Compound & Symmetry & System & Theory & Remark & Result \\
\hline
hexaiodobenzene (C₆I₆) & - & -0.75% (001) biaxial strain & rVV10 & - & hole mass (harmonic mean over directions) 1.205 m_e; energy relative to the unstrained cell 0.329 meV/atom; mean in-plane stress, positive in tension -0.286 GPa \\
Ga₃Al₃As₂Sb₄ & P3m1 & -2.4% (101̄0) biaxial strain & PET-OMat-S+D3(BJ) (machine-learned potential) & - & volume 26.2 Å³/atom \\
Ba₂HfZrF₁₂ & C222 & +0.5% (100) biaxial strain & DFT (r2SCAN) & - & computed band gap 7.16 eV \\
Fe7Ni & Fm-3m & - & DFT (r2SCAN) & not the ground state & density 7.842 g/cm³; mean distance to the nearest neighbour 2.563 Å; lattice constant a 7.248 Å; mean distance from the Ni site to its 12 nearest neighbours 2.563 Å \\
Na₂Nb₂Se₃S & P3m1 & - & DFT (PBEsol) & doubtful & mean electronic relative permittivity 11.95; long-wavelength refractive index (mean over directions) 3.456 \\
LaPd₆Pb & P4/mmm & - & SCAN & - & density of states within about 0.2 eV of the Fermi level 0.250 states/eV per atom \\
ZrNbGe & I4/mmm & - & MACE-MPA-0 (machine-learned potential) & without LO-TO splitting & highest zone-center phonon frequency 238 cm-1 \\
MnCoSe2 & P-4m2 & - & rVV10 & doubtful & volume 19.8 Å³/atom \\